Formula; Symmetry; Case; Method; Remark; Result; lab value
ZrTaC₂; P4/mmm; biaxially strained by -1.6% in the (001) plane; PBEsol; -; "density of states within about 0.2 eV of the Fermi level 0.277 states/eV per atom; mean Fermi velocity 7.547 10⁵ m/s; energy relative to the unstrained cell 14.44 meV/atom; mean in-plane stress, positive in tension -12.17 GPa"; -
tetragonal hafnium oxide; -; -2% axial strain in the [001] direction; PBEsol; -; "lattice constant a 3.573 Å; lattice constant c 5.042 Å; density 10.86 g/cm³; mean distance to the nearest neighbour 2.076 Å; shortest distance from Hf to its first shell of neighbours 2.076 Å; longest distance from Hf to its first shell of neighbours 2.076 Å"; unstrained HfO2 (tetragonal, P42/nmc): density = 10.01 g/cm³ (theoretical density)
6H-silicon carbide; -; -; r²SCAN; doubtful: it includes the strain energy of another functional's geometry; formation energy -0.36 eV/atom; formation enthalpy = -65.2 kJ/mol (6H, 298 K)
InGaO₃; R3c; -; PBE0; -; calculated smallest direct gap 4.173 eV; InGaO3 (β-Ga2O3 type, C2/m): band gap = 3.3 eV (approximate)
NbRe₃S₄Se₄; P3m1; -; r²SCAN; doubtful: it includes the strain energy of another functional's geometry; formation energy -0.46 eV/atom; -
δ-gallium selenide; -; +0.5% axial strain in the [112̄0] direction; LDA; -; mean electron effective mass 0.10 m_e; unstrained GaSe (phase not stated): electron mass = 1.6 m_e (along c)
Ba3C; P63/mcm; -0.5% biaxial strain in the (0001) plane; RPBE; -; volume 45.1 Å³/atom; -
Au₃Ag₃Sn₂; P6̄m2; -; PW91; doubtful; density of states within about 0.2 eV of the Fermi level 0.258 states/eV per atom; -